Calculated properties

xenotime YPO4(100) surface in I41/amd, No. 141, outermost layer O, subsurface YPO2, from the bulk band edges by DFT-HSE06 => electron affinity χ 0.96 eV